Computed values

r2SCAN+rVV10 predicts that one Bi atom on a perfect, vacancy-free 1T-SnS2 ML sheet (freestanding) (at its deepest site) has a d_⊥ from the sheet mid-plane of 0.45 Å, a net Bader charge of Bi of 1.35 e and a nearest-neighbour Bi–S distance of 2.65 Å. r2SCAN+rVV10 predicts that one Re atom on free-standing pristine monolayer 1T-TiS2 (where it lands) (remark: this method missed its lab check) has a d_⊥ from the sheet mid-plane of 1.97 Å. r2SCAN+rVV10 gives lone Fe atom on a free-standing 1H-MoS2 sheet, one layer thick, with Nb substituting for one Mo (at the transition state for passing through) (remark: the path crosses beside the opening) a d_⊥ from the sheet mid-plane of 0.64 Å, a net Bader charge of Fe of 0.63 e, a Hirshfeld spin population of Fe, N↑ − N↓ of 2.35 μB, a spin moment of the whole cell (N↑ − N↓) of 3 μB, a nearest-neighbour Fe–S distance of 2.19 Å and a nearest-neighbour Fe–Mo distance of 2.27 Å. r2SCAN+rVV10 gives single Cu atom on suspended graphene with a hexavacancy (one C6 ring missing) whose 6 rim atoms are each saturated with one H (at the transition state for passing through) (remark: the top is a crossing of two electronic states) a d_⊥ from the sheet mid-plane of 0.13 Å, a net Bader charge of Cu of 0.51 e, a nearest-neighbour Cu–H distance of 1.82 Å, a nearest-neighbour Cu–C distance of 1.98 Å and an E_def(sheet) of 1.85 eV. r2SCAN+rVV10 gives one Mo atom on free-standing graphene with a single C vacancy (at the transition state for passing through) a d_⊥ from the sheet mid-plane of 0.40 Å, a net Bader charge of Mo of 1.34 e, a Hirshfeld spin population of Mo, N↑ − N↓ of 1.52 μB, a spin moment of the whole cell (N↑ − N↓) of 2 μB, a nearest-neighbour Mo–C distance of 1.83 Å and an E_def(sheet) of 3.47 eV. r2SCAN+rVV10 predicts that single Zn adatom on suspended graphene with a 555-777 divacancy (3 pentagons, 3 heptagons) (where it lands) (remark: this method missed its lab check) has a d_⊥ from the sheet mid-plane of 3.17 Å. r2SCAN+rVV10 predicts that Mn (single atom) / pristine free-standing graphene (where it lands) (remark: this method missed its lab check) has a d_⊥ from the sheet mid-plane of 2.04 Å. r2SCAN+rVV10 gives a single Si atom on free-standing nanoporous graphene (one hexagon of six C atoms removed, 6 pore-edge atoms substituted by N) (where it lands) an absolute height relative to the sheet midplane of 0.00 Å, a net Bader charge of silicon of 1.35 e, a magnetic moment in the PAW sphere of Si of 0.00 μB, a distance from the guest Si to the nearest N atom in the sheet of 1.90 Å, a largest sheet-atom displacement of 0.10 Å and a magnetic moment from the integrated net spin density of 0.00 μB.